Calculated properties

Compound & Symmetry & Case & Method & Remark & Net moment [μB per atom] & measured \\
\hline
Mn3O4 & I4_1/amd & (100) in-plane biaxial strain of -1% & DFT-HSE06 & not the ground state & 1.9 & unstrained Mn3O4 (body-centred tetragonal, I41/amd): saturation moment per atom = 0.264 μB (0 K) \\